{"compound": "monoclinic Al7P6As", "space_group": "Cm, no. 8", "method": "PBE", "remark": "doubtful", "electron effective mass [electron masses]": 0.32}
{"compound": "tetragonal SnZrSe4", "space_group": "I-4, no. 82", "system": "(001) in-plane biaxial strain of +2%", "method": "r2SCAN", "electron effective mass [electron masses]": 0.67}
{"compound": "monoclinic La5YO9", "space_group": "Cm, no. 8", "method": "PBEsol", "electron effective mass [electron masses]": 1.35}
{"compound": "monoclinic ordered In0.4Ga0.2Al0.4P", "space_group": "Cm, no. 8", "method": "PBE", "electron effective mass [electron masses]": 0.13}
{"compound": "monoclinic Mg5ZnS6", "space_group": "C2/m, no. 12", "system": "uniaxial [100] strain of +2%, laterally clamped", "method": "PBEsol", "electron effective mass [electron masses]": 0.38}
{"compound": "KScHf2O6", "space_group": "Amm2", "method": "GLLB-SC", "electron effective mass [electron masses]": 1.88}
{"compound": "low quartz (silicon dioxide)", "system": "ε_biax = +2.4% in the (0001) plane, all other strains zero", "expt.": "SiO2 (amorphous): electron mass 0.5 m_e (film, tunnelling effective mass, thermally grown thin oxide, Fowler-Nordheim tunnelling)", "method": "r2SCAN", "electron effective mass [electron masses]": 0.51}
{"compound": "orthorhombic Sn3ZnO4", "space_group": "Pmm2, no. 25", "method": "PBE+D3(BJ)", "electron effective mass [electron masses]": 0.48}
{"compound": "monoclinic Si2GeN4", "space_group": "P21/m, no. 11", "system": "applied [100]–[010] shear of +2.4%", "method": "r2SCAN", "electron effective mass [electron masses]": 0.42}
{"compound": "monoclinic Na3Li3CdBr8", "space_group": "C2/m, no. 12", "system": "(100) in-plane biaxial strain of +0.75%", "method": "PW91", "electron effective mass [electron masses]": 0.40}
{"compound": "rhombohedral ordered In0.5Ga0.5AlO3", "space_group": "R3, no. 146", "system": "(10-10) in-plane biaxial strain of -3%", "method": "PBE+D3(BJ)", "electron effective mass [electron masses]": 0.29}
{"compound": "tetragonal MgLaYO4", "space_group": "I4mm, no. 107", "method": "PBEsol", "electron effective mass [electron masses]": 0.53}
{"compound": "trigonal ordered Sn0.75Si0.25O2", "space_group": "P3m1, no. 156", "method": "PBE", "electron effective mass [electron masses]": 0.35}
{"compound": "Cd2SO4", "space_group": "P2/c", "method": "PBEsol", "electron effective mass [electron masses]": 0.36}
{"compound": "trigonal ordered In0.5Ga0.5S0.25Se0.75", "space_group": "P3m1, no. 156", "system": "(0001) in-plane biaxial strain of -1%", "method": "r2SCAN+D3(BJ)", "electron effective mass [electron masses]": 0.16}
{"compound": "litharge (lead monoxide)", "system": "(001) in-plane biaxial strain of +2.25%", "method": "vdW-DF-cx", "electron effective mass [electron masses]": 0.30}
{"compound": "cubic zirconium oxide", "space_group": "Fm-3m, no. 225", "method": "PBE", "electron effective mass [electron masses]": 0.82}
{"compound": "trigonal ordered GaP0.5As0.5", "space_group": "P3m1, no. 156", "system": "using the Al2PAs cell parameters", "method": "PBE", "electron effective mass [electron masses]": 0.10}
{"compound": "trigonal lanthanum scandate (LaScO3)", "space_group": "P3m1, no. 156", "system": "using the LaLuO3 cell parameters", "method": "SCAN", "electron effective mass [electron masses]": 1.70}
{"compound": "Ba2ZrPbO6", "space_group": "Fm-3m", "system": "-3% biaxial strain in the (001) plane", "method": "PBEsol", "electron effective mass [electron masses]": 0.36}
{"compound": "In3GaSe3S", "space_group": "P3m1", "system": "+3% biaxial strain in the (0001) plane, other dimensions held", "method": "r2SCAN+rVV10", "electron effective mass [electron masses]": 0.11}
{"compound": "trigonal Cd3SnS2Se2", "space_group": "P3m1, no. 156", "method": "PBE", "electron effective mass [electron masses]": 0.23}
{"compound": "GeS", "system": "sheet, -1.2% biaxial strain in its plane", "method": "LDA", "electron effective mass [electron masses]": 0.36}
{"compound": "ZnO", "space_group": "F-43m", "expt.": "ZnO (P63mc): electron mass 0.26 m_e", "method": "PBEsol", "electron effective mass [electron masses]": 0.11}
{"compound": "MgZnTe2", "space_group": "P-4m2", "method": "SCAN", "electron effective mass [electron masses]": 0.15}
{"compound": "tetragonal Pb2SnTiO6", "space_group": "P4/mmm, no. 123", "system": "under 4 GPa pressure", "method": "PBE", "remark": "doubtful", "electron effective mass [electron masses]": 0.69}
{"compound": "orthorhombic ordered MnSe0.75Te0.25", "space_group": "Pmm2, no. 25", "method": "r2SCAN", "remark": "doubtful", "electron effective mass [electron masses]": 0.66}
{"compound": "rhombohedral ordered ScIn0.5Al0.5O3", "space_group": "R3, no. 146", "system": "(0001) in-plane biaxial strain of +2%", "method": "PBE", "electron effective mass [electron masses]": 0.45}
{"compound": "monoclinic Ga2Al2GeO8", "space_group": "C2/m, no. 12", "system": "uniaxially strained by +1% along [010]", "method": "PBEsol", "electron effective mass [electron masses]": 0.33}
{"compound": "monoclinic LuInGaAlO6", "space_group": "Cm, no. 8", "system": "uniaxially strained by -1.2% along [010]", "method": "PBE", "electron effective mass [electron masses]": 0.29}
{"compound": "trigonal ordered Cd0.5Zn0.5S", "space_group": "P3m1, no. 156", "system": "uniaxially strained by -0.75% along [1-100]", "method": "GLLB-SC", "electron effective mass [electron masses]": 0.18}
{"compound": "willemite-II Si3N4", "space_group": "I-43d", "expt.": "Si3N4 (amorphous): electron mass 0.5 m_e (film, approximate value)", "method": "GFN1-xTB (tight binding)", "electron effective mass [electron masses]": 0.68}